Q: What does one-shot HSE06 on r2SCAN+rVV10 orbitals and geometries give for a free-standing (-111) film of 6 cation layers cut from monoclinic (P21/c) ZrO2 (bare, doped with 2 N for O and 1 O vacancy per 44 Å² cell, dopants in the outermost cation layer) (remark: the same calculation in r2SCAN+rVV10 missed its lab check)?
A: The ΔE_seg referenced to the centre of the slab (negative favours segregation) is -0.490 eV per N.